Simulation summary

Task: estimate the r²SCAN+rVV10 result for Zr₀.₅₈Ta₀.₃Nb₀.₁₂Ox glass (remark: a learned potential made the glass).
Answer: mean Born charge (Nb) 5.66 e, mean Born charge (O) -2.54 e, mean Born charge (Ta) 6.11 e and mean Born charge (Zr) 5.36 e

Task: estimate the r²SCAN+rVV10 result for As–S glass (42 at.% As and 58 at.% S) (remark: a learned potential made the glass).
Answer: harmonic heat capacity (500 K) 0.480 J/(g K) and harmonic heat capacity (600 K) 0.485 J/(g K)